Calculated properties

PBE predicts that the (112̄0) surface of Ga₂AsSb (space group P3m1) (6.3-Å-thick slab) has a γ_surf of 0.4 J/m2. vdW-DF-cx gives the (100) surface of TiIrO₄ (space group Cmmm) (9.6-Å-thick slab) a γ_surf of 1.8 J/m2. PBE+D3(BJ) gives the (11-20) surface of CdHgTe2 (space group P3m1) (9.2 Å film) (remark: doubtful: it includes the strain energy of another functional's geometry) a γ_surf of 0.4 J/m2. PET-OMat-S (machine-learned potential) gives the (010) surface of ScAlN₂ (space group Pmmn) (8.7-Å-thick slab) a γ_surf of 1.0 J/m2.